| crystal | symmetry | system | theory | maximum atom-resolved spin moment [Bohr magnetons] |
|---|---|---|---|---|
| EuHBr | P4/nmm | (100) surface, 10.1 Å film | HSE06 | 6.731 |